Calculated properties

With HSE06 ΔSCF on r2SCAN+rVV10 geometries, we obtain for a C atom (in C5H7O2; bonded to 3 H and C; one of 2 alike) of reacted acetylacetone (enol) (split into C5H7O2 (on Hf) and H (on O)) on hydroxylated (-111) face of monoclinic-phase HfO2 bearing 2.3 terminal and 2.3 bridging OH groups per square nanometer (surface coverage 0.76 nm⁻²) (remark: not checked against measurements; other products may be lower) a carbon 1s core-electron binding energy shift (ΔCEBE) relative to the C site bonded to 3 H and one C in gaseous H(acac), 1.50 Å from its non-hydrogen neighbor of -0.52 eV.

With PBEsol ΔSCF on r2SCAN geometries, we obtain for N_{C}-Ge_{C} in cubic carbon (Fd-3m, no. 227) (charge -1, atom: C with 3 C at 1.51 to 1.52 Å and 1 Ge at 1.84 Å, 1.8 Å from the defect) (remark: such values missed their lab check) a C 1s core-level binding energy shift from the defect-free crystal of -2.00 eV.